Within r²SCAN, CsCl-type RhSm is found to have a formation energy of -0.77 eV per atom.

Within r²SCAN, hexagonal SnTi$_4$C$_2$S (space group P$\bar{6}$m2, #187) is found to have a formation energy of -1.11 eV per atom.

Within HSE06, AlHTe (space group P3m1) is found to have a formation energy of -0.31 eV per atom.

Within GGA-PBE, orthorhombic Ni$_2$Mg$_3$Sb (space group Fmm2, #42) is found to have a formation energy of -0.23 eV per atom.

Within r²SCAN, SrY2BeO5 (space group I4/mcm) is found to have a formation energy of -3.48 eV per atom.

Within r²SCAN, hexagonal Be$_2$Ni (space group P6$_4$22, #181) is found to have a formation energy of -0.31 eV per atom.

Li2(N3)Cl (space group Ibam) was studied in GGA-PBE, where its formation energy equals -0.69 eV per atom.

Within HSE06, Bi2ZnTiO6 (space group P4mm) is found to have a formation energy of -1.78 eV per atom.

tetragonal tantalum tetraboride (TaB$_4$) (space group P4/mbm, #127) was studied in GGA-PBE, where its formation energy equals 0.15 eV per atom.

Within r2SCAN+D4, BiBr3 (space group P63/mmc) is found to have a formation energy of -0.73 eV per atom. As measured, BiBr3 (P21/c) has a formation enthalpy of -276 kJ/mol, or -0.715 eV/atom (298 K).

cubic AlV$_6$P (space group F4$_1$32, #210) was studied in GGA-PBE, where its formation energy equals -0.39 eV per atom.

LiNiCuGa (space group F-43m) was studied in r²SCAN, where its formation energy equals -0.23 eV per atom.

hexagonal HfCaS$_2$ (space group P6$_3$/mmc, #194) was studied in r²SCAN, where its formation energy equals -1.91 eV per atom.

monoclinic Cr$_2$TlF$_7$ (space group C2/m, #12) was studied in r2SCAN+rVV10, where its formation energy equals -2.89 eV per atom.

monoclinic SnNa$_2$TeO$_6$ (space group P2$_1$/c, #14) was studied in r²SCAN, where its formation energy equals -1.64 eV per atom.

Within GGA-PBE, orthorhombic ReBa$_2$O$_5$ (space group Cmcm, #63) (no spin) is found to have a formation energy of -2.33 eV per atom.

cubic strontium indate (SrIn$_2$O$_4$) (space group Fd$\bar{3}$m, #227) was studied in GGA-PBE, where its formation energy equals -1.92 eV per atom.

Within r2SCAN+D4, triclinic P$_3$O$_2$F$_{11}$ (space group P1, #1) is found to have a formation energy of -2.70 eV per atom.

monoclinic WUO$_4$ (space group P2/c, #13) was studied in r²SCAN, where its formation energy equals -2.69 eV per atom.

monoclinic Au$_2$Rb$_2$P$_2$Se$_6$ (space group C2/m, #12) was studied in optB86b-vdW, where its formation energy equals -0.47 eV per atom.

Within r²SCAN, monoclinic AlNaH$_2$ (space group C2/m, #12) is found to have a formation energy of -0.14 eV per atom.

Within r2SCAN+rVV10, Cs5I4Br (space group Immm) is found to have a formation energy of -1.83 eV per atom.

Within r2SCAN+U+rVV10, triclinic Ti$_6$ScCl$_{14}$ (space group P1, #1) is found to have a formation energy of -1.92 eV per atom.

orthorhombic FeTiBN (space group Cmcm, #63) was studied in r²SCAN, where its formation energy equals -1.08 eV per atom.